Simulation summary

compound & symmetry & system & theory & result \\
\hline
Al5P3BiSb & R3m & +3.6% shear strain between [1-100] and [0001] & HISS & strain energy 3.449 meV/atom; shear stress component 1.270 GPa \\
MgIn2GeN4 & I-42m & -1% biaxial strain in the (100) plane & PBEsol & strain energy 1.554 meV/atom; mean in-plane stress (negative in compression) -1.859 GPa \\